First-principles data

We ran HSE06 ΔSCF on r²SCAN+rVV10 geometries on a surface In atom (bonded to 5 O; 1.5 Å below the adsorbate-free surface's top heavy atom) beside the adsorbed product of the step O-H* + MgCp2 → O-Mg(C5H5)* + CpH on hydroxyl-terminated bixbyite In$_{2}$O$_{3}$(111) with 3.4 bridging OH groups per square nanometer (coverage 0.56 per nm²) (remark: its lab check passed, but had no case like this; its calibration, in a metal, may not carry over; the product may have lower forms) and found that its In 3d5/2 binding energy (referenced to the vacuum level of the adsorbate-free surface, calibrated to one measured line) is 448.82 eV.